{"compound": "BiIrS", "space_group": "P213", "method": "Slack's formula on r2SCAN's elastic constants", "lattice thermal conductivity at 300 K by Slack's formula [W/(m K)]": 11.1}
{"compound": "PbGe2O6", "space_group": "#162", "method": "Slack's formula on r2SCAN's elastic constants", "lattice thermal conductivity at 300 K by Slack's formula [W/(m K)]": 15.0}